Formula; Symmetry; System; Method; Remark; Result; measured
Pb2Cs2Cl3IBr2; No. 25; -; MACE-MPA-0 (machine-learned potential); -; highest zone-centre vibration of the computed cell 227.2 cm⁻¹; -
KCl; No. 221; -; LDA; -; "lattice constant a 3.640 Å; density 2.566 g/cm³; mean distance to the nearest neighbour 3.152 Å; mean distance from K to its 8 nearest neighbours 3.152 Å"; KCl (cubic, Fm-3m): density = 1.98 g/cm³ (298 K)
AlSb(1 1 0); -; 17.4 Å film; SCAN; -; electron affinity 4.24 eV; electron affinity = 3.65 eV (single crystal, (110) face, photoelectric threshold minus gap)
Zn2Mg3O5; No. 166; N_O defect (site 3 of 3), 1 in 20; r²SCAN+D3(BJ); doubtful: it includes the strain energy of another functional's geometry; substitution energy 5.34 eV; -